DFT results

* RbSrTiBr6 (Cc): r2SCAN+U+rVV10 b-axis hole effective mass 8.7 m₀, mh* at 10° from [101] 9.3 m₀, hole band mass in a direction inclined at 20° to [100] 20 m₀
* tetragonal Cs7Cd3Br13 (I4/mcm): r2SCAN+rVV10 effective hole mass parallel to the ab plane 7.5 m₀, hole eff. mass (c direction) 4.7 m₀
* BaZnNiF7 (P21/c): r2SCAN+U b-axis hole effective mass 3.7 m₀, hole band mass in a direction inclined at 9° to [100] 6.2 m₀, valence-band hole effective mass at an angle of 9° to the reciprocal axis c* 18 m₀
* Ca2ZrWO6 (P21/c): r2SCAN+U a-axis hole mass mh,a 2.0 m₀, b-axis hole effective mass 27 m₀, hole effective mass mh* normal to the (001) plane 35 m₀
* monoclinic LiPSeS2 (C2/m): r2SCAN valence-band hole effective mass at an angle of 5° to the reciprocal axis c* 0.70 m₀, b-axis hole effective mass 1.0 m₀, hole band mass in a direction inclined at 5° to [100] 2.4 m₀
* monoclinic Cu2MnSnTe3S (Cm): r2SCAN+rVV10 effective mass of holes at 13° to the c-axis 0.30 m₀, hole effective mass at 13° from the normal to the bc plane 1.8 m₀, b-axis hole effective mass 2.0 m₀
* BaCo(SO4)2 (P-1): r2SCAN+U hole effective mass mh* at 4° from [010] 19 m₀
* monoclinic Tl2CdPuSe4 (P2/m): r2SCAN+rVV10 valence-band hole effective mass at an angle of 20° to the reciprocal axis c* 0.34 m₀, b-axis hole effective mass 0.66 m₀, hole band mass in a direction inclined at 20° to [100] 3.4 m₀
* monoclinic CsErGeSe3 (P2_1/m): r2SCAN+rVV10 b-axis hole effective mass 0.44 m₀, effective hole mass mh parallel to [101] 0.99 m₀, mh* at 13° from [10−1] 22 m₀
* monoclinic Li2ZrS3 (C2/m): r2SCAN valence-band hole effective mass at an angle of 2° to the reciprocal axis c* 0.74 m₀, hole band mass in a direction inclined at 2° to [100] 1.1 m₀, b-axis hole effective mass 1.1 m₀
* KGaH4 (Pnma): r2SCAN a-axis hole mass mh,a 1.6 m₀, b-axis hole effective mass 1.8 m₀, hole eff. mass (c direction) 2.2 m₀
* triclinic C14H12CuN6O2S2 (P-1): r2SCAN+rVV10 effective mass of holes at 2° to the c-axis 13 m₀
* triclinic C12H10N2O3 (P-1): r2SCAN+rVV10 a-axis hole mass mh,a 1.5 m₀, hole effective mass mh* at 3° from the b* axis 9.1 m₀, valence-band hole effective mass at an angle of 5° to the reciprocal axis c* 13 m₀
* monoclinic C12H8CuN4S2 (C2/c): r2SCAN+rVV10 effective hole mass mh parallel to [10−1] 6.4 m₀, mh* at 15° from [101] 11 m₀
* monoclinic CdSbSe2Cl (C2/m): r2SCAN+rVV10 b-axis hole effective mass 0.52 m₀, hole band mass in a direction inclined at 6° to [100] 0.75 m₀, valence-band hole effective mass at an angle of 6° to the reciprocal axis c* 3.8 m₀
* monoclinic Cs6HBr2Cl3 (C2/m): r2SCAN+rVV10 b-axis hole effective mass 5.6 m₀
* Li4SmY3S8 (R-3m): r2SCAN effective hole mass parallel to the ab plane 2.3 m₀, hole eff. mass (c direction) 0.45 m₀
* orthorhombic Nd2Te3 (Pnma): r2SCAN+rVV10 hole eff. mass (c direction) 0.38 m₀, a-axis hole mass mh,a 0.56 m₀, b-axis hole effective mass 1.6 m₀
* rhombohedral RaNi2(AsO4)2 (R-3): r2SCAN+U effective hole mass parallel to the ab plane 6.9 m₀, hole eff. mass (c direction) 7.1 m₀
* trigonal AgPaV2O8 (P-3m1): r2SCAN effective hole mass parallel to the ab plane 11 m₀, hole eff. mass (c direction) 7.8 m₀
* orthorhombic SrCo(AsO4)(OH) (P2_12_12_1): r2SCAN+U a-axis hole mass mh,a 2.4 m₀
* monoclinic Cu2NiO2 (C2/c): r2SCAN effective mass of holes at 12° to the c-axis 0.80 m₀, hole effective mass at 12° from the normal to the bc plane 2.6 m₀, b-axis hole effective mass 3.0 m₀
* monoclinic Sr2SnO2Se2 (C2/m): r2SCAN hole eff. mass (c direction) 0.40 m₀, b-axis hole effective mass 2.2 m₀, mh* normal to the bc plane 10 m₀
* orthorhombic Mg2InPN4 (Pmn2_1): r2SCAN a-axis hole mass mh,a 0.85 m₀, hole eff. mass (c direction) 5.3 m₀, b-axis hole effective mass 8.0 m₀